Simulation summary

| Compound | Symmetry | Functional | Remark | Result |
|---|---|---|---|---|
| tetragonal N₄TiVZr₂ | I4/mmm | DFT-PBEsol | not the ground state | theoretical density 6.628 g/cc; average nearest-neighbor distance ⟨dNN⟩ 2.180 angstrom; unit-cell parameter a 4.400 angstrom; length of lattice vector c 8.731 angstrom; mean distance between the vanadium site and the 6 closest atoms 2.197 angstrom |
| SrAgPO4 | I-4 | DFT-r2SCAN | - | cell volume per atom 17.6 Å^3/atom |